Computed values

r2SCAN predicts that orthorhombic AlIrCe in Pnma (remark: the magnetic order is undecided) has a net magnetic moment of 0.00 μB/atom.